DFT results

| Formula | System | Method | Remark | log10 of the unblocked reaction probability per gas-surface encounter at 300 °C (no blocking by the layer) |
|---|---|---|---|---|
| *CH3CH(CH3)OH → *CH3CH(CH3)O + *H on CH2CHCH2*-precovered Mo(110), 2.7 CH2CHCH2* nm⁻² | 1.12 nm² cell | harmonic transition-state theory on r2SCAN+rVV10//rev-vdW-DF2 | the same calculation in rev-vdW-DF2 missed its lab check on clean surfaces' barriers; the barrier may be too high, as the path starts above the reactants' lowest state; any barrier to entering the layer is left out; may be too fast, as any rise to the separated fragments isn't counted | -0.5 |
| surface reaction H2O* → OH* + H* over Rh(111) at a Me-amd coverage of 2.5 per nm² | 1.57 nm² cell, Me-amd: N,N'-dimethylacetamidinate | harmonic transition-state theory on optB88-vdW//rev-vdW-DF2 | the same calculation in rev-vdW-DF2 missed its lab check on clean surfaces' barriers; any barrier to entering the layer is left out | -4.5 |